Compound  Space group  System  Functional  Remark  Result
C2H4(a) → 2 CH2(a) over the N/Ti-terminated TiN(100) facet  -  -  RPBE//rev-vdW-DF2  -  energy of the transition state relative to the gas-phase reactant 2.85 eV
gaseous ZnF⁻  -  singlet, anion of: zinc monofluoride  ωB97X-D3(BJ)  -  Zn-F distance 1.944 Å
the gas-phase dissociation ReOCl⁻ → ReCl⁻ + O  -  -  ωB97M-V//ωB97X-D3(BJ)  not checked against measurements; includes a large, rough spin-orbit shift  dissociation energy at 0 K 6.98 eV
a free-standing (111) film of 5 cation layers cut from polar orthorhombic (Pca21) Hf0.5Zr0.5O2  -  polar axis c, Hf and Zr in alternate planes, with 4 × (O added as a peroxide) on each face per 45 Å² cell  r2SCAN on r2SCAN+rVV10 geometries  not checked against measurements  energy of the crystal that it was cut from relative to the bulk monoclinic (P21/c) phase 54.6 meV per cation; vacuum level at the polarization's positive face minus that at its negative face -1.11 eV
the gas-phase reaction BiMe2(NEt2) → BiMe2 + NEt2  -  -  a collision-limit estimate on PBE0-D3(BJ)  not checked against measurements  log10 of an upper bound on the high-pressure rate constant in s⁻¹ (200 °C) 1.6; log10 of an upper bound on the high-pressure rate constant in s⁻¹ (300 °C) 4.7; log10 of an upper bound on the high-pressure rate constant in s⁻¹ (400 °C) 6.8
electron-impact cracking of AsH2(OH) gas to AsH(OH)⁺ + H + 2e⁻  -  -  ωB97M-V//ωB97X-D3(BJ)  not checked against measurements  thermochemical threshold energy at 0 K 11.16 eV
near-interface O dangling bond bonded to three Hf for a-HfO2 on 1L-WS2  -  1.5 Å into the amorphous HfO2 from interface 2, Fermi level at the VBM of monolayer WS2, against H2 molecules  r2SCAN+rVV10  one site in one model; not checked against measurements  formation energy from the H-passivated site (charge 0) 2.49 eV; formation energy from the H-passivated site (charge -1) 2.23 eV
an O vacancy near the interface of amorphous Al2O3 on amorphous InGaZn4O7  -  2.1 Å into the amorphous Al2O3 from interface 2, total charge +2, reaction: H in the O vacancy + H on a nearby anion → the vacancy + H2  r2SCAN + harmonic transition-state theory  one path at one site in one model; only H's modes are counted; no tunnelling; not checked against measurements  kinetic isotope effect on the forward rate, hydrogen over deuterium (at 125 °C) 3.0; kinetic isotope effect on the forward rate, hydrogen over deuterium (at 400 °C) 2.1
bulk Cu  Fm-3m  etch reaction Cu(s) + 2 CH3COOH(g) → Cu(CH3COO)2(g) + H2(g)  rev-vdW-DF2//r2SCAN+rVV10  only r2SCAN+rVV10 has a lab check's verdict  overall reaction energy per atom removed 1.64 eV
bare Co(0001)  -  I atom (bonded to 3 Co of the surface; one of 2 alike) of reacted SiH2I2 (split into SiH (on Co), H (on Co) and 2 × I (on Co)), coverage 1.19 per nm²  RPBE ΔSCF on r2SCAN+rVV10 geometries  not checked against measurements; other products may be lower  core-level I 3d5/2 binding-energy shift (relative to I bonded to Si in gaseous SiH2I2, after adding the adsorbate-free surface's work function) -2.24 eV
Mo vacancy on Al/Mo-terminated A15 Mo3Al(100)  -  ideal cut, lowest-energy termination  RPBE  not checked against measurements; this ideal face wouldn't be stable in equilibrium  effective formation energy (against the bulk, stoichiometric crystal at 300 °C) 0.94 eV
Ge(111):H, one H on each top Ge atom, after substituting I for 7.2 H per nm²  -  1.25 nm² cell  rev-vdW-DF2//r2SCAN+rVV10  r2SCAN+rVV10 missed its lab check on level shifts  shift of the vacuum level from the unmodified surface (against the potential deep in the slab) 0.66 eV
gas-phase reaction SiMe3(OMe) + NH3 → SiMe2(NH2)(OMe) + CH4  -  -  r2SCAN-D4//PBE0-D3(BJ)  -  reaction enthalpy at 298 K -67.8 kJ/mol
Co(CO) adsorbed on Al/Co-terminated CoAl(110)  -  -  rev-vdW-DF2  -  shortest bond from adsorbate Co to surface Co 2.18 Å; shortest bond from adsorbate Co to surface Al 2.60 Å; shortest bond from adsorbate C to surface Co 1.76 Å; Co-C bond length within the adsorbate 1.96 Å; C-O bond length within the adsorbate 1.19 Å
EtSH adsorbed on amorphous HfO2 with 6.7 F per nm²  -  coverage 0.84 per nm², intact  RPA+rSE@PBEsol//r2SCAN+rVV10  not checked against measurements; one small patch, and a learned potential made the glass; the surface is metastable, as it has a lower form  adsorption energy (negative if bound) -1.13 eV
gas-phase reaction CoCp(CO) + B(OH)(OSiH3)2 → CoH(OB(OSiH3)2)Cp(CO)  -  second reactant: a molecular model of boron's hydroxyl; surface modeled: silica  transition-state theory with Eckart tunneling on ωB97M-V//ωB97X-D3(BJ)  not checked against measurements; needs a change of spin, so may be far slower  log10 of the reaction probability per collision (100 °C, singlet path, high-pressure limit) -20.1; log10 of the reaction probability per collision (200 °C, singlet path, high-pressure limit) -17.5; log10 of the reaction probability per collision (300 °C, singlet path, high-pressure limit) -15.7; log10 of the reaction probability per collision (400 °C, singlet path, high-pressure limit) -14.4